Simulation summary

HSE gives HgZn3Te3S [Cm] a HgZn3S4–HgZn3Te4 mixing energy (Cm endmembers as reference) of 40.70 meV atom⁻¹.